Computed values

P21/c-phase ZrO₂ with 12.5% of cation sites La, 6.25% of cation sites Si and 3.12% of O sites vacant to compensate charge, fully relaxed, single Zr₂₆La₄Si₂O₆₂ SQS by GGA-PBEsol (remark: not checked against measurements; the polar phase is strongly distorted) -> energy relative to the polar Pca21 phase 1.3 meV per formula unit
dysprosium-doped ZrO₂, antipolar orthorhombic phase (Pbca), 18.8% of cation sites doped, 4.69% of oxygen sites vacant as compensation, fully relaxed, single Zr₂₆Dy₆O₆₁ SQS by r²SCAN (remark: not checked against measurements; the polar phase is strongly distorted; a more distorted form of the stress-free polar phase is lower; the antipolar phase is strongly distorted; a more distorted form of the stress-free antipolar phase is lower) -> energy relative to the polar Pca21 phase -9.9 meV per formula unit
tetragonal (P42/nmc) ZrO2 with Al on 6.25% of the cation sites, Sc on 6.25% of the cation sites and compensating vacancies on 3.12% of the O sites, stress-free, one quasi-random Zr28Al2Sc2O62 cell by GGA-PBEsol (remark: the same calculation in r2SCAN+rVV10 missed its lab check; a more distorted form of the stress-free polar phase is lower; the tetragonal cell is distorted, and is tetragonal only on average) -> energy relative to the polar Pca21 phase -39.2 meV per formula unit
P21/c monoclinic phase of ZrO₂ with C dopants occupying 3.12% of cation sites, fully relaxed, single Zr₃₁CO₆₄ SQS by r²SCAN (remark: not checked against measurements) -> energy relative to the polar Pca21 phase -52.4 meV per formula unit
monoclinic (P21/c) HfO2 with Y on 3.12% of the cation sites, Gd on 3.12% of the cation sites and compensating vacancies on 1.56% of the O sites, stress-free, one quasi-random Hf30YGdO63 cell by GGA-PBEsol (remark: not checked against measurements) -> energy relative to the polar Pca21 phase -47.0 meV per formula unit
P42/nmc-phase ZrO₂ whose cation sites are 12.5% Al and whose O sites are 3.12% vacant, the vacancies compensating the dopant, fully relaxed, single Zr₂₈Al₄O₆₂ SQS by HSE06 on r2SCAN+rVV10 geometries (remark: the same calculation in r2SCAN+rVV10 missed its lab check; the polar phase is strongly distorted; the tetragonal cell is distorted, and is tetragonal only on average) -> energy relative to the polar Pca21 phase -29.4 meV per formula unit
monoclinic (P21/c) Hf0.75Zr0.25O2, stress-free, one quasi-random Hf24Zr8O64 cell by r²SCAN (remark: not checked against measurements) -> energy relative to the polar Pca21 phase -58.7 meV per formula unit
lead-doped HfO₂, antipolar orthorhombic phase (Pbca), 6.25% of cation sites doped, 3.12% of oxygen sites vacant as compensation, fully relaxed, single Hf₃₀Pb₂O₆₂ SQS by GGA-PBEsol (remark: not checked against measurements) -> energy relative to the polar Pca21 phase -16.9 meV per formula unit